Task: estimate the PBEsol on r2SCAN geometries result for an extra Sn atom in phosphosilicate glass with one P to eight Si (mean over cells' lowest sites) (remark: not checked against measurements; the glass is a bond-switching model; charge or spin leaves the guest in some cells; inside a band).
Answer: transition level ε(3+/2+) measured from the VBM -1.51 eV

Q: What does HSE06 on r2SCAN geometries give for a Ga atom (bonded to 4 O; to 5 O without the defect; 2.31 Å from the defect) at an O vacancy holding one H (charge +1; as H on metal; the missing O was bonded to 2 Ga and 2 Zn; nearest metals Zn at 1.7 Å, Ga at 1.9 Å, Ga at 2.3 Å, Zn at 2.4 Å and Ga at 3.4 Å) in amorphous oxide with a metal composition of In:Ga:Zn = 1:3:2 (remark: such values missed their lab check; a learned potential made the glass)?
A: The quadrupole interaction constant C_Q of the ⁷¹Ga nucleus is 18.1 MHz.

Task: estimate the r2SCAN+rVV10 result for wurtzite ZnO with Li on 4.17% of the cation sites and compensating vacancies on 2.08% of the O sites (stress-free, one quasi-random Zn46Li2O47 cell, single domain) (remark: not checked against measurements).
Answer: e33 piezoelectric coefficient 1.28 C/m², e31 piezoelectric coefficient -0.66 C/m², e15 piezoelectric coefficient -0.50 C/m² and substrate-clamped piezoelectric coefficient (e31,f) -1.35 C/m²

Q: What does HISS give for interstitial H in amorphous In-W oxide (In:W = 14:1) (Fermi level at the conduction band minimum, against ½H2) (remark: a learned potential made the glass; not checked against measurements; single trapped electrons weren't searched, and may be lower in hybrids; some of its traps are shallow in r2SCAN, and may ionise in a larger cell)?
A: The σ of the defect formation energy E^f over all sampled sites for q = -1 is 0.38 eV.

Q: What does ωB97X-D3(BJ) give for gaseous Te(NH2)(NHtBu)⁺ (doublet, cation of: amido(tert-butylamido)tellurium) (remark: the ion is at best metastable)?
A: The Hirshfeld atomic charge of Te is 0.62 e, the stockholder (Hirshfeld) charge on the amido ligand is 0.04 e, the q_Hirshfeld(NHC(CH3)3) is 0.33 e, the unpaired spin population on tellurium from Hirshfeld analysis is 0.52, the Hirshfeld spin population of the amido group is 0.02 and the Hirshfeld spin population on the tert-butylamido ligand is 0.46.

Q: What does rev-vdW-DF2//r2SCAN+rVV10 give for the reaction NH2(g) + H* → NH3(g) (abstraction by a radical) at a surface N adatom on H-covered GaN(0001)-2×2 with N adatoms (1.05 nm² cell) (remark: not checked against measurements)?
A: The overall reaction energy, from separated reactants to separated products is -0.10 eV.

Task: estimate the rev-vdW-DF2 result for an ordered monolayer of the carboxylic acid C3H6O2 (R-COOH → RCOO* + ½ H2, R = ethyl) on Ag(111) (clean surface) (areal density 5.56 nm⁻², 2-molecule supercell) (remark: this kind of calculation missed its lab check; such changes were mostly too negative).
Answer: work-function modification Δϕ due to the coating -0.27 eV

Task: estimate the r2SCAN on HSE06 geometries result for a Ga-for-Zr substitution next to a Cl-for-O substitution in monoclinic ZrO2 [P21/c, #14] (charge -1, spin 1/2, on the O site with 3 Zr at a mean 2.09 Å, about C1 symmetry, nucleus: Cl with 1 Ga at 2.34 Å and 2 Zr at 2.51 to 2.54 Å, part of the defect, 2.51 Å from the atom with the most spin) (remark: this charge is never the stable one; the isotropic part lacks core polarization; in a test radical the isotropic part was over 25% off the all-electron value).
Answer: a_iso(³⁵Cl) -0.57 MHz and anisotropic HFCC b for ³⁵Cl (A∥ = a_iso + 2b) 0.44 MHz

Q: What does HSE06 on r2SCAN+rVV10 geometries give for Ga:ZrO2 in the antipolar Pbca phase, 12.5 cation% Ga, with compensating V_O on 3.12% of O sites (ε_xx = ε_yy = 0% referred to the polar phase's (111) plane, this phase's own lowest-energy orientation, one SQS realization, Zr28Ga4O62) (remark: not checked against measurements; the polar phase is strongly distorted)?
A: The relative energy (polar Pca2_1 film = 0) is 44.1 meV per formula unit.

Q: What does RPBE ΔSCF on r2SCAN+rVV10 geometries give for a surface Co atom (bonded to 9 Co, and to O of the adsorbate; 0.1 Å above the adsorbate-free surface's top heavy atom; one of 2 alike) beside intact adsorbed EtCOOH on adsorbate-free Co (0001) facet (adsorption density 1.19 nm⁻²) (remark: its lab check passed, but had no case like this; about the mean of a spin-split line)?
A: The cobalt 2p3/2 core-electron binding energy shift (ΔCEBE) from the same level in the substrate is -0.25 eV.

Q: What does HSE06 on r2SCAN geometries give for an O atom (bonded to 4 In; 3.52 Å from the defect) at interstitial H (charge +1; as a hydroxyl; nearest metals Zn at 2.4 Å, In at 2.5 Å, Zn at 2.7 Å, In at 2.8 Å and Ga at 2.8 Å) in amorphous oxide with a metal composition of In:Ga:Zn = 3:1:2 (remark: such values missed their lab check; a learned potential made the glass)?
A: The ¹⁷O C_Q is 3.13 MHz.

Q: What does LAK on r2SCAN geometries give for an O atom (bonded to 1 Ga and 3 Zn; 3.21 Å from the defect) at interstitial H (charge +1; as a hydroxyl; nearest metals Zn at 2.2 Å, Ga at 2.5 Å, Zn at 2.5 Å, Zn at 2.9 Å and Ga at 3.0 Å) in a-Ga-Zn-O (cation ratio Ga:Zn = 1:2) (remark: such values missed their lab check; a learned potential made the glass)?
A: The ¹⁷O C_Q is -3.26 MHz.